DFT results

compound & space group & system & theory & result \\
\hline
3C-AlN & - & - & GGA-PBEsol & maximum phonon frequency at Γ (simulation cell) 703.8 cm-1 \\
Ga3Te2S & - & sheet & PET-MAD-S 1.6 (machine-learned potential) & maximum phonon frequency at Γ (simulation cell) 336.7 cm-1 \\
GaB3Sb2P2 & Cmm2 & - & WC & maximum phonon frequency at Γ (simulation cell) 632.6 cm-1; energy relative to the composition-weighted average of GaB3P4 and GaB3Sb4 in their P-43m forms 99.25 meV atom⁻¹ \\
ordered Pb2SnSe2Te0.5S0.5 & No. 38 & - & MACE-MPA-0 (machine-learned potential) & maximum phonon frequency at Γ (simulation cell) 186.2 cm-1; energy relative to the composition-weighted average of Pb2SnSe2Te and Pb2SnSe2S in their I4mm forms 7.429 meV atom⁻¹ \\
CsRbPb2Cl3IBr2 & Pmm2 & - & MACE-MPA-0 (machine-learned potential) & maximum phonon frequency at Γ (simulation cell) 231.5 cm-1 \\
ordered AlP0.25Sb0.75 & No. 121 & - & GGA-PBEsol & maximum phonon frequency at Γ (simulation cell) 388.5 cm-1 \\
zinc-blende InN & - & - & GGA-PBE & maximum phonon frequency at Γ (simulation cell) 539.0 cm-1 \\
ordered AgI0.25Br0.75 & No. 221 & - & GFN1-xTB (tight binding) & maximum phonon frequency at Γ (simulation cell) 130.6 cm-1; energy relative to the composition-weighted average of AgBr and AgI in their Fm-3m forms -7.234 meV atom⁻¹ \\
ordered Sc0.25Al0.75N & No. 221 & - & PET-OMat-S (machine-learned potential) & maximum phonon frequency at Γ (simulation cell) 694.5 cm-1; energy relative to the composition-weighted average of ScN and AlN in their Fm-3m forms 165.0 meV atom⁻¹ \\
SiGe3O8 & P3 & - & GGA-PBE & maximum phonon frequency at Γ (simulation cell) 1107 cm-1 \\
Cs2AgInBr5Cl & No. 107 & - & MACE-MPA-0 (machine-learned potential) & maximum phonon frequency at Γ (simulation cell) 198.6 cm-1 \\
ZrSe2 & - & sheet & GFN1-xTB (tight binding) & maximum phonon frequency at Γ (simulation cell) 207.7 cm-1 \\
ordered AuAl0.5Ga1.5 & No. 224 & - & GGA-PBE & maximum phonon frequency at Γ (simulation cell) 222.6 cm-1; energy relative to the composition-weighted average of AuGa2 and AuAl2 in their Fm-3m forms 20.28 meV atom⁻¹ \\
ordered Hf0.5Ti0.5VO4 & No. 21 & - & PET-OMat-S (machine-learned potential) & maximum phonon frequency at Γ (simulation cell) 794.1 cm-1 \\
ordered ZnTe0.5S0.5 & No. 115 & - & GGA-PBE & maximum phonon frequency at Γ (simulation cell) 256.0 cm-1; energy relative to the composition-weighted average of ZnTe and ZnS in their F-43m forms 63.96 meV atom⁻¹ \\
ordered AlP0.25Sb0.5As0.25 & No. 25 & - & r²SCAN & maximum phonon frequency at Γ (simulation cell) 389.5 cm-1; energy relative to the composition-weighted average of Al4PAs3 and Al4PSb3 in their Pmm2 forms 29.62 meV atom⁻¹ \\
AlBP2 & No. 115 & - & r²SCAN & maximum phonon frequency at Γ (simulation cell) 671.8 cm-1 \\
ordered Zn0.5Cd0.5Te0.5Se0.5 & No. 25 & - & GGA-PBE & maximum phonon frequency at Γ (simulation cell) 179.1 cm-1; energy relative to the composition-weighted average of Cd2TeSe and Zn2TeSe in their P-4m2 forms 11.67 meV atom⁻¹ \\
CsCdIBr2 & P4/mmm & - & LDA & maximum phonon frequency at Γ (simulation cell) 172.0 cm-1 \\
HfGeSn2O8 & No. 119 & - & MACE-MPA-0+D3(BJ) (machine-learned potential) & maximum phonon frequency at Γ (simulation cell) 914.5 cm-1 \\
SnSi2O6 & No. 5 & - & GGA-PBE & maximum phonon frequency at Γ (simulation cell) 1057 cm-1 \\
Mg2TiSiO6 & No. 8 & - & GGA-PBE & maximum phonon frequency at Γ (simulation cell) 877.8 cm-1; energy relative to the composition-weighted average of MgSiO3 and MgTiO3 in their C2/m forms 27.81 meV atom⁻¹; harmonic average of the effective mass of holes over crystal directions 3.705 mₑ \\
ordered Hf0.5Zr0.5Si0.5Ge0.5O4 & No. 119 & - & GGA-PBE & maximum phonon frequency at Γ (simulation cell) 934.9 cm-1 \\
ordered Cs0.5Rb0.5ReN2F2 & No. 5 & - & GGA-PBEsol & maximum phonon frequency at Γ (simulation cell) 1006 cm-1 \\